DFT results

PET-MAD-S 1.6 (machine-learned potential) gives Ti2HfCN2 (I4/mmm) a single-crystal elastic constant C44 of 131.8 GPa, a νH of 0.241, a speed of sound (longitudinal, polycrystalline) of 7.599 km/s, a S-wave velocity of the polycrystalline material of 4.438 km/s and a Debye temperature from elastic wave velocities of 666.7 K. SevenNet-0 (machine-learned potential) gives AuAlTe₂ (gold aluminum telluride) (#156) a single-crystal elastic constant C44 of 8.21 GPa, a νH of 0.406, a speed of sound (longitudinal, polycrystalline) of 2.971 km/s, a S-wave velocity of the polycrystalline material of 1.181 km/s and a Debye temperature from elastic wave velocities of 126.5 K.